Within PET-OMat-S (machine-learned potential), SrAgLiGe₂ (space group I4̄m2) is found to have a mean atomic volume of 21.6 Å³ per atom.
Within HSE12s, Ti₄AlO₂S (space group P6̄m2) is found to have a bulk elastic modulus of 188 GPa.
Within PBEsol, ordered Ba₀.₂₅Sr₀.₅Ca₀.₂₅O (space group P4/mmm) (remark: doubtful: the cell and its end members may not have kept one structure) is found to have an energy of mixing ΔE_mix (reference states: BaSr₃O₄ and BaCa₃O₄, both in space group Pm3̄m) of 14.17 meV/atom.
Within HSE06, Ag₃Au₅ (space group Amm2) is found to have a theoretical VBM–CBM gap of 0.00 eV.
Be3CdSe2Te2 (space group C2) was studied in HSE06 (remark: doubtful: it includes the strain energy of another functional's geometry), where its energy of mixing ΔE_mix (reference states: Be₂SeTe and Cd₂SeTe, both in space group I4̄2d) equals 49.97 meV/atom.
Within PBEsol, Zr2Pt2GaP (space group I-42d) (remark: doubtful) is found to have a me* of 0.81 m_0.
Within r2SCAN+rVV10, GeClF (space group Pnma) is found to have a density ρ of 3.675 g/cm³, a mean nearest-neighbour distance of 2.163 angstrom, a lattice constant a of 5.953 angstrom, a lattice constant b of 3.526 angstrom, a unit-cell edge length c of 10.94 angstrom and a mean bond length between the F site and its 2 nearest neighbours of 2.073 angstrom.
ordered ZnSe₀.₅Te₀.₅ (space group P3m1) (at p = 0.5 GPa) was studied in Stillinger-Weber (force field), where its lowest zone-center optical phonon frequency (negative if imaginary) equals 30.54 1/cm.
Within LDA, InSiTe3 (space group P-31m) (+0.8% biaxial strain in the (0001) plane) is found to have a mean atomic volume of 29.7 Å³ per atom.
Within SCAN, CdPb2S3 (space group Immm) is found to have a theoretical VBM–CBM gap of 0.84 eV.
GdCu₂In (space group Fm3̄m) was studied in r²SCAN, where its theoretical VBM–CBM gap equals 0.00 eV.
MgAgF₄ (space group I4/mcm) was studied in r²SCAN, where its lowest zone-center optical phonon frequency (negative if imaginary) equals -54.44 1/cm.
La₂SeSCl₂ (space group Pmn2₁) was studied in PBEsol, where its polycrystalline longitudinal elastic wave velocity vl equals 4.629 km s⁻¹, its transverse wave speed cT in a polycrystalline solid equals 2.466 km s⁻¹ and its θD from the mean sound velocity equals 286.1 K.
Within HISS, Ba₂ScHfO₆ (space group Fm3̄m) is found to have a density of electronic states g(E) within roughly 0.2 eV on either side of the Fermi level of 0.527 states/eV per atom.
PtCuPS₂ (space group Cmc2₁) was studied in PET-OMAD-S (machine-learned potential), where its E_form equals -0.53 eV per atom.
3R-NbS2 (space group R3m) was studied in HSE12s, where its density of electronic states g(E) within roughly 0.2 eV on either side of the Fermi level equals 0.791 states/eV per atom and its Fermi-surface average of vF equals 2.563 10⁵ m/s.
LaPdSi (space group I4₁md) was studied in r²SCAN, where its lattice constant a equals 4.282 angstrom, its unit-cell edge length c equals 14.67 angstrom, its density ρ equals 6.750 g/cm³ and its mean nearest-neighbour distance equals 2.708 angstrom.
Hg2TeSe (space group P-4m2) was studied in N12-SX, where its mean atomic volume equals 32.5 Å³ per atom.
Within HSE06, OsPdAs (space group F4̄3m) is found to have a density of electronic states g(E) within roughly 0.2 eV on either side of the Fermi level of 0.323 states/eV per atom and a Fermi-surface average of vF of 9.358 10⁵ m/s.
Within evGW@r2SCAN, C₂BiO₃ (space group C2/m) is found to have a theoretical VBM–CBM gap of 4.70 eV.
weberite-type La3TaO7 (space group Cmcm) (-0.5% uniaxial strain along [100]) was studied in evGW0@r2SCAN, where its theoretical VBM–CBM gap equals 5.73 eV. As measured, unstrained La3TaO7 (orthorhombic weberite, Cmcm) has a band gap of 4.6 eV.
In₆Si₅ (space group R3̄c) was studied in PET-MAD-S 1.6 (machine-learned potential), where its E_form equals 0.27 eV per atom.
Ba₂TiSnS₆ (space group R3̄) was studied in HSE06, where its density ρ equals 4.464 g/cm³, its mean nearest-neighbour distance equals 2.574 angstrom, its lattice constant a equals 7.030 angstrom, its unit-cell edge length c equals 16.52 angstrom, its mean Sn–neighbor distance (6 nearest neighbors) equals 2.547 angstrom and its mean Ti–neighbor distance (6 nearest neighbors) equals 2.431 angstrom.
Within r²SCAN, SnGe (space group F-43m) (-1.5% biaxial strain in the (110) plane) is found to have a density of electronic states g(E) within roughly 0.2 eV on either side of the Fermi level of 0.014 states/eV per atom, an E(ε) − E(0) of 5.338 meV/atom and a half-trace of the in-plane stress tensor (compression negative) of -1.901 GPa.